Simulation summary

Within DFT (r2SCAN), CoHC₅O₄ in C2/m is found to have a hole mass (at 11° from [101]) of 5.6 m_e, a hole mass (along b) of 8.2 m_e and a hole mass (at 7° from [10−1]) of 11 m_e.

BiNiPaO₆ in P312 was studied in r²SCAN+U, where its hole mass (in the ab plane) equals 7.3 m_e and its hole mass (along c) equals 6.5 m_e.

Zr2At3Br3 in P-62m was studied in r²SCAN+rVV10, where its hole mass (in the ab plane) equals 5.1 m_e and its hole mass (along c) equals 0.11 m_e.

Within r²SCAN+rVV10, C₈H₈Cl₂O₄S in P1̄ is found to have a hole mass (at 2° from c) of 12 m_e.

Within r²SCAN+rVV10, Cs2K2CdSb2 in R-3m is found to have a hole mass (in the ab plane) of 1.9 m_e and a hole mass (along c) of 1.2 m_e.

Tl₂HgSiSe₄ in I4̄2m was studied in r²SCAN+rVV10, where its hole mass (in the ab plane) equals 0.53 m_e and its hole mass (along c) equals 4.0 m_e.

Within DFT (r2SCAN), TlBeCrS3 in Cmcm is found to have a hole mass (along c) of 0.47 m_e, a hole mass (along b) of 0.47 m_e and a hole mass (along a) of 1.6 m_e.

Ca₂PbHfO₆ in P2₁/c was studied in DFT (r2SCAN), where its hole mass (along b) equals 3.0 m_e, its hole mass (at 12° from the normal to the bc plane) equals 3.8 m_e and its hole mass (at 12° from c) equals 6.1 m_e.